{"compound": "ordered Hf₀.₅Zr₀.₅O₂", "space_group": "Pc, no. 7", "system": "Zn substitutional on Hf (Zn_Hf), polar orthorhombic phase, Hf and Zr in alternate (001) planes, charge -1, spin 1/2, about C1 symmetry, nucleus: Zr with 7 O at 2.01 to 2.28 Å, 2.28 Å from the atom with the most spin", "method": "HSE", "remark": "this charge is never the stable one", "e²qQ/h (⁹¹Zr) [MHz]": -36.9, "EFG asymmetry parameter η": 0.47, "atomic spin population (Voronoi partitioning) [electrons]": -0.010, "PAW-sphere s spin population of the atom [electrons]": -0.002, "d-projected spin magnetization within the atom's PAW sphere [electrons]": -0.008}
{"compound": "monoclinic ZrO₂", "space_group": "P2₁/c, no. 14", "system": "Ge–Ge complex (Ge_Zr–Ge_Zr), charge +1, spin 1/2, about Ci symmetry, nucleus: Zr with 7 O at 2.05 to 2.30 Å, 4.52 Å from the atom with the most spin, mean of 2 alike", "method": "HSE", "e²qQ/h (⁹¹Zr) [MHz]": -26.9, "EFG asymmetry parameter η": 0.14, "atomic spin population (Voronoi partitioning) [electrons]": 0.000}